1. baddeleyite-type HfO2, N–N complex (N(O)–N(O)), charge +1, spin 1/2, on the O site with 3 Hf at a mean 2.08 Å and the O site with 3 Hf at a mean 2.08 Å, about C1 symmetry, nucleus: Hf with 6 O at 2.04 to 2.26 Å and 1 N at 2.19 Å, 3.04 Å from the atom with the most spin: PBEsol on HSE06 geometries (remark: the isotropic part lacks core polarization) A_iso(¹⁷⁷Hf) 81.0 MHz, ¹⁷⁷Hf anisotropic hyperfine parameter b (A∥ = a + 2b) 6.84 MHz